DFT results

AlH3(N(CH3)3) adsorbed on Ru(0001) precovered with 3.1 Me-amd per nm², 1.59 nm² cell, Me-amd: N,N'-dimethylacetamidinate by r²SCAN+rVV10//rev-vdW-DF2 (remark: the same calculation in rev-vdW-DF2 missed its lab check on clean surfaces; it may split as it lands; the clean surface's cell may differ in width) → weakening of adsorption relative to the clean surface (positive if weaker) 1.88 eV